## Li2 S3 Sn2 (C2/m)
r²SCAN results
mean Bader basin volume (Li): 3.6 Å³
mean Bader basin volume (Sn): 25.7 Å³
mean Bader basin volume (S): 31.7 Å³

## Eu1 O8 Tc2 (P-3m1)
r2SCAN+rVV10 results
mean Bader basin volume (Eu): 17.8 Å³
mean Bader basin volume (Tc): 10.8 Å³
mean Bader basin volume (O): 16.6 Å³

## Eu(OH)Cl (P63mc)
r²SCAN results
mean Bader basin volume (Eu): 19.9 Å³
mean Bader basin volume (O): 17.5 Å³
mean Bader basin volume (H): 2.7 Å³
mean Bader basin volume (Cl): 31.8 Å³

## Zr3Fe2Ga4 (C2/m)
r²SCAN results
mean Bader basin volume (Zr): 15.2 Å³
mean Bader basin volume (Fe): 15.5 Å³
mean Bader basin volume (Ga): 19.1 Å³

## Cr1 Na3 S8 V3 (R3m)
r²SCAN results
mean Bader basin volume (Na): 9.0 Å³
mean Bader basin volume (Cr): 9.6 Å³
mean Bader basin volume (V): 9.4 Å³
mean Bader basin volume (S): 26.8 Å³

## Ca3 Ga2 Sb4 (Pnnm)
r2SCAN+rVV10 results
mean Bader basin volume (Ca): 15.1 Å³
mean Bader basin volume (Ga): 20.4 Å³
mean Bader basin volume (Sb): 43.0 Å³

## Cs2 O12 Th1 W3 (R-3m)
r²SCAN results
mean Bader basin volume (Cs): 38.3 Å³
mean Bader basin volume (Th): 18.2 Å³
mean Bader basin volume (W): 8.6 Å³
mean Bader basin volume (O): 15.3 Å³

## Ir1 Pt1 Ti2 (P4/mmm)
r²SCAN results
mean Bader basin volume (Ti): 9.4 Å³
mean Bader basin volume (Ir): 20.6 Å³
mean Bader basin volume (Pt): 21.2 Å³